First-principles data

Crystal	Symmetry	Functional	Result
C8H7ClO	P212121	HSE	computed direct gap Eg^dir 4.12 eV; computed E_gap with SO coupling 4.11 eV
antimony pentoxide	C2/c, #15	r²SCAN	hole effective mass at 6 degrees from the crystallographic c direction 2.8 m₀; hole eff. mass (b direction) 3.3 m₀; hole effective mass at 6° from the normal to the bc plane 8.4 m₀
LiInHfCl6	P-31c, #163	r2SCAN+rVV10	volume 27.4 Å³/atom
RhPTe	Pbca, #61	r2SCAN shifted to the HSE06 gap	computed absorption threshold measured from the band-gap energy 0.42 eV; photon energy at which the direct absorption coefficient reaches 10 μm⁻¹ 1.73 eV; α_dir(589 nm) 35 per μm; ideal PCE at 0.5 μm absorber thickness (direct transitions only) 21.1 %
Li2EuSiO4	I-42m, #121	r²SCAN	magnetization 0.92 T
AgInTeS	Cc	r2SCAN+rVV10	mh at 3° to the (001) plane normal 0.32 m₀; m* of holes at 3° from the a-axis 0.87 m₀; hole eff. mass (b direction) 0.88 m₀
Co3Ga2Ge	Cmmm, #65	r²SCAN	Ge quadrupolar coupling constant CQ (absolute value) 11.9 MHz; highest nuclear quadrupole resonance frequency of germanium 1.95 MHz
Y3Si2O6Cl5	C2/m, #12	r²SCAN	Bader partial charge averaged over Y sites 2.28 e; Bader partial charge averaged over Si sites 3.34 e; Bader partial charge averaged over O sites -1.62 e; Bader partial charge averaged over Cl sites -0.76 e
SrIr2Zn5	Immm	r²SCAN	wavelength of the dip in R(λ) 580 nm; R at the reflectance dip 55 %
RbK2SeF	P4/mmm, #123	r2SCAN+rVV10	volume 27.4 Å³/atom
ZnSnAsP	R3m, #160	r2SCAN shifted to the HSE06 gap	computed absorption threshold measured from the band-gap energy 0.08 eV; photon energy at which the direct absorption coefficient reaches 10 μm⁻¹ 1.95 eV; α_dir(589 nm) 15 per μm; ideal PCE at 0.5 μm absorber thickness (direct transitions only) 16.2 %
MnSn2SbTe5	Cmc21, #36	r2SCAN+rVV10	Mn 3d PDOS per atom integrated over occupied states 5.5; occupied Mn 3d band centre relative to the VBM -3.18 eV; Sn 5s PDOS per atom integrated over occupied states 1.9; occupied Sn 5s band centre relative to the VBM -6.15 eV; Sn 5p PDOS per atom integrated over occupied states 2.0; Sb 5s PDOS per atom integrated over occupied states 1.9